Simulation summary

compound; space group; system; theory; distance between Br and its nearest neighbor Al in the 0 charge state [Å]; Br displacement from the ideal lattice site, charge state 0 [Å]
Al4Sb3As; P-43m; Br on Sb's site, an ordered alloy; r²SCAN+rVV10; 2.49; 0.97